Simulation summary

MoAgGa₂ (space group P4/mmm) by r2SCAN (remark: doubtful) -> mean Fermi speed 4.312 10⁵ m/s
BaSrPt₂As₂ (space group P3̄m1) by PBEsol (remark: without LO-TO splitting) -> top zone-centre optical mode 211 cm-1
CdInGaSe₂Te₂ (space group C2), 1 GPa by MACE-MPA-0 (machine-learned potential) -> cell volume per atom 31.5 Å³/atom
HfIr (space group Cmmm) by PBEsol -> N(E) within ~0.4 eV of EF 0.618 states/eV per atom, maximum phonon frequency at Γ (simulation cell) 184.3 cm-1